monoclinic ZrO2 in P21/c, Cd on Zr's site, charge 0; DFT-r2SCAN (remark: such values missed their lab check, which had only other elements); initial-state Zr 3d binding-energy shift from the perfect crystal (one atom 3.4 Å from the defect's centre, the lower in value of 2 sorts there) -0.20 eV; initial-state Zr 3d binding-energy shift from the perfect crystal (one atom 3.4 Å from the defect's centre, the higher in value of 2 sorts there) -0.10 eV; initial-state Zr 3d binding-energy shift from the perfect crystal (one atom 3.5 Å from the defect's centre, the 3rd highest in value of 3 sorts there) -0.19 eV; initial-state Zr 3d binding-energy shift from the perfect crystal (mean over 2 atoms 3.5 Å from the defect's centre, the 2nd highest in value of 3 sorts there) 0.03 eV; initial-state Zr 3d binding-energy shift from the perfect crystal (one atom 3.5 Å from the defect's centre, the highest in value of 3 sorts there) 0.10 eV; initial-state Zr 3d binding-energy shift from the perfect crystal (one atom 4.0 Å from the defect's centre) -0.27 eV